Simulation summary

| Crystal | Space group | Case | Theory | On-site force constant (stiffest axis, with all other atoms held) [eV/Å²] | On-site force constant (middle axis, with all other atoms held) [eV/Å²] | On-site force constant (softest axis, with all other atoms held) [eV/Å²] |
|---|---|---|---|---|---|---|
| α-quartz SiO2 | - | nitrogen–sulfur complex (NO–SO), charge 0, C1 symmetry, atom: the defect's N, with 2 Si as neighbours | r2SCAN | 52.5 | 11.1 | 5.29 |
| 4H-SiC | P63mc | interstitial C, 4H polytype, charge -1, Cs symmetry, atom: the defect's C, with 1 C and 3 Si as neighbours | r2SCAN | 41.0 | 38.0 | 14.6 |